Simulation summary

Formula, Symmetry, Case, Functional, Remark, Result, experimental value
α-Ga2O3, R-3c, "(0001) surface, 11.2 Å film", HSE06@PBE, -, calculated direct band gap 4.586 eV, "bulk Ga2O3 (corundum, R-3c): smallest direct gap = 5.32 eV"
indium mononitride (InN), -, "(10-10) slab, film thickness 9.3 Å", GGA-PBE, -, valence band maximum below the vacuum level 5.14 eV, -
spinel ZnIn2O4, Fd-3m, "neutral In vacancy, 28-atom cell", DFT-LDA, doubtful, total magnetic moment per cell 3 Bohr magnetons; maximum site-projected spin moment 0.421 Bohr magnetons, -
diantimony tritelluride (Sb2Te3), Pnma, "isolated sheet, 1 ML", PET-OMAD-S+D3(BJ) (machine-learned potential), -, cleavage energy 0.78 J/m², -
B2 HgLi, -, "neutral Hg vacancy, 32-atom simulation cell, Hg-rich chemical potentials", GGA-PBEsol, -, ΔEf 1.04 eV, -
anti-CdCl2-type dicesium oxide (11-20) surface, -, film thickness 6.2 Å, TPSS, -, valence band maximum below the vacuum level 2.23 eV, -
ordered Hf0.5Zr0.5C (10-10) surface, R-3m, film thickness 5.7 Å, GGA-PBEsol, -, N(E) within ~0.2 eV of EF 0.609 states/eV per atom, -
ordered W0.5Mo0.5Te2, Pmn2_1, "isolated sheet, N = 3 layers", optB88-vdW, -, WF 4.64 eV, -
VMnSi2 (100) surface, P2_1, film thickness 4.6 Å, GGA-PBE, doubtful: it includes the strain energy of another functional's geometry, surface energy 2.18 J/m², -
cuprostibite (dicopper antimonide), -, "Sb-site Ga, 1 out of 8", GGA-PBEsol, -, N(E) within ~0.4 eV of EF 0.311 states/eV per atom, -
NbTaMgO6 (100) surface, P-42_1m, film thickness 7.1 Å, MACE-MPA-0 (machine-learned potential), -, surface energy 0.88 J/m², -
NbSe2Br2, -, isolated sheet, HSE06@PBE, -, EA 3.76 eV, -